monoclinic LaY3Si4 (Cm, monoclinic) / PBEsol / density of electronic states g(E) within roughly 0.4 eV on either side of the Fermi level: 0.610 states/eV per atom / GH: 58.70 GPa / Hill-averaged Young's modulus: 143.2 GPa / νH: 0.220 / polycrystalline longitudinal sound velocity: 5.787 km/s / polycrystalline transverse sound velocity: 3.468 km/s
tetragonal Ca2Zn4GeSi3 (P-4m2, tetragonal), neutral Zn-site vacancy (site 1 of 3), simulation box of 30 atoms / MS-PBEl / density of electronic states g(E) within roughly 0.4 eV on either side of the Fermi level: 0.236 states/eV per atom
cubic ScAgZnAl (F-43m, cubic) / r²SCAN / density of electronic states g(E) within roughly 0.4 eV on either side of the Fermi level: 0.297 states/eV per atom
orthorhombic RuRhAl12 (Amm2, orthorhombic), neutral interstitial Rh, simulation box of 28 atoms / vdW-DF-C09 / density of electronic states g(E) within roughly 0.4 eV on either side of the Fermi level: 0.334 states/eV per atom
orthorhombic VW2Si6 (C222, orthorhombic), neutral C interstitial, simulation box of 36 atoms / LDA / density of electronic states g(E) within roughly 0.4 eV on either side of the Fermi level: 0.249 states/eV per atom
trigonal Ta2V2CN3 (P3m1, trigonal), neutral H interstitial, simulation box of 32 atoms / vdW-DF2 / density of electronic states g(E) within roughly 0.4 eV on either side of the Fermi level: 0.653 states/eV per atom
L12 AuCu3 (Pm-3m, cubic), Ag on the Au site, 1 out of 8 / LDA / density of electronic states g(E) within roughly 0.4 eV on either side of the Fermi level: 0.288 states/eV per atom
B2 nickel monoaluminide, vanadium on the Al site, 1 out of 16 / LDA / density of electronic states g(E) within roughly 0.4 eV on either side of the Fermi level: 0.546 states/eV per atom / spin polarization near the Fermi level: 0.18 % / M_tot per cell: 0.127 μ_B / maximum local spin moment: 0.063 μ_B